Q: What does hybrid DFT (HSE06) give for a (100)-oriented tetragonal Cl2 F2 Fr2 Hg1 surface [I4/mmm] (9.9 Å film)?
A: The calculated E_gap is 3.96 eV.

Task: estimate the DFT (r2SCAN) result for a (11-20)-oriented hexagonal Br1 H1 O1 Sr1 surface [P63mc] (10.4 Å film).
Answer: E_surf 0.44 J/m²

Task: estimate the DFT (r2SCAN) result for the (100) surface of RbSb [P212121] (10.8 Å film).
Answer: IP 3.07 eV

Q: What does MACE-MPA-0 (machine-learned potential) give for monoclinic Ag2 Cr2 S6 Sb1 [C2/m]?
A: The bulk modulus is 52 GPa.

Task: estimate the DFT (r2SCAN) result for monoclinic Al2 In1 O6 Sc1 [Cm] (remark: doubtful: the cell and its end members may not have kept one structure).
Answer: formation energy referenced to the Cm phases of InSc3O6 and InAl3O6 15.12 meV/atom

Task: estimate the DFT (r2SCAN) result for orthorhombic Al4 In2 P1 Sb5 [Aem2].
Answer: theoretical density 4.573 g/cm3, nearest-neighbor distance averaged over all atoms 2.601 Å, length of lattice vector a 13.11 Å, b 8.775 Å, c 12.34 Å and mean nearest-neighbour (NN) distance of indium for a coordination number of 4 2.761 Å

Task: estimate the DFT (r2SCAN) result for a neutral Ge antisite on the Mn site in wurtzstannite Cu2MnGeS4 (32-atom cell, from the pure elements).
Answer: formation energy 2.65 eV

Task: estimate the MGGAC result for tetragonal As2 Bi1 Hg4 K1 [P4mm].
Answer: density of states within about 0.4 eV of the Fermi energy 0.301 states/eV per atom

Task: estimate the r2SCAN+rVV10 result for Pb substituting for Sc in BaSc2Te4 [Cmcm] (1 in 8).
Answer: substitution energy 3.28 eV

Task: estimate the DFT-PBEsol result for a neutral Mg antisite on the Al site in triclinic Al2 Au8 Mg1 [P-1] (33-atom cell, from the pure elements).
Answer: formation energy 0.08 eV

Q: What does optB88-vdW give for Ag substituting for Mg (next to 6 Mg and 8 Y) in tetragonal Ga1 Mg3 Y4 [P4/mmm] (1 in 12)?
A: The density of states within about 0.4 eV of the Fermi energy is 0.912 states/eV per atom.

Task: estimate the hybrid DFT (HSE06) result for In substituting for Pd in cubic PdSe2 (1 in 8).
Answer: substitution energy 0.06 eV

Q: What does hybrid DFT (HSE06) give for orthorhombic Ge2 Sn3 [Imma]?
A: The heat of formation is 0.07 eV atom⁻¹.

Q: What does WC give for a (001)-oriented cubic F6 Ge1 Sr1 surface [Fm-3m] (12.6 Å film) (remark: doubtful: it includes the strain energy of another functional's geometry)?
A: The E_surf is 0.36 J/m².

Q: What does PET-OMat-S (machine-learned potential) give for Co substituting for Fe (site 3 of 3) in orthorhombic Fe3 Ni4 Pd1 [Pmma] (1 in 12)?
A: The substitution energy is 0.20 eV.

Q: What does DFT-PBEsol give for tetragonal Au2 Bi1 Sr2 [P4/mbm]?
A: The heat of formation is -0.73 eV atom⁻¹.